Formula & Space group & System & Method & Remark & Result \\
\hline
monoclinic Co$_{3}$Ag$_{4}$Cu & #10 & +1.5% biaxial strain in the (001) plane & PET-OMat-S (machine-learned potential) & - & energy relative to the unstrained cell 3.687 meV/atom; mean in-plane stress, positive in tension 2.580 GPa \\
orthorhombic ordered Sn$_{0.25}$Ge$_{0.75}$Se$_{0.75}$Te$_{0.25}$ & #38 & -1% biaxial strain in the (100) plane & r²SCAN0 & - & calculated band gap 0.99 eV \\
orthorhombic Ti$_{6}$CrCo$_{5}$ & #65 & - & MACE-MPA-0 (machine-learned potential) & - & shear modulus (Hill average) 57.52 GPa; Young's modulus (Hill average) 155.3 GPa; Poisson's ratio (Hill average) 0.350; longitudinal speed of sound in a polycrystal 6.129 km/s; transverse speed of sound in a polycrystal 2.947 km/s; elastic Debye temperature 416.9 K \\
C4H5N3O2 & P1 & at 6 GPa & GLLB-SC & - & hole mass (harmonic mean over directions) 1.610 m_e \\
cubic lanthanum disilicate & #227 & - & PBEsol & without LO-TO splitting & highest zone-center phonon 658 cm-1 \\
monoclinic C$_{3}$H$_{6}$N$_{6}$O$_{5}$ & #14 & - & HSE06+D3(BJ) & - & calculated smallest direct gap 3.385 eV \\
monoclinic Ag$_{4}$SiCS$_{6}$ & #6 & - & OFR2 & - & hole mass (harmonic mean over directions) 0.606 m_e; median energy of the optical transitions 4.508 eV \\
cubic TiCo & #221 & -1.2% uniaxial strain along [111] & PBEsol & doubtful & magnetic moment 0.33 μB/atom \\
γ′-TiCo$_{3}$ & - & - & PBEsol+DMFT & - & largest lasting moment of a d shell in the paramagnet 0.341 μB; largest instantaneous moment of a d shell 1.615 μB; mass enhancement of the quasiparticles 1.631 \\
Pb4Cd2Se3Te3 & Cm & at 3 GPa & HSE06 & - & lattice constant a 14.21 Å; lattice constant b 4.316 Å; lattice constant c 12.14 Å; density 8.242 g/cm³; mean distance to the nearest neighbour 2.951 Å; shortest distance from Cd to its first shell of neighbours 2.814 Å \\
orthorhombic Ta$_{11}$Mn & #65 & - & r²SCAN & - & density 16.20 g/cm³; mean distance to the nearest neighbour 2.781 Å; lattice constant a 4.627 Å; lattice constant b 13.82 Å; lattice constant c 6.559 Å; mean distance from the Mn site to its 8 nearest neighbours 2.761 Å \\
orthorhombic Ni$_{3}$HgAlGa & #47 & +0.5% biaxial strain in the (001) plane & r²SCAN & - & density of states within about 0.4 eV of the Fermi level 0.462 states/eV per atom; energy relative to the unstrained cell 0.410 meV/atom; mean in-plane stress, positive in tension 0.965 GPa \\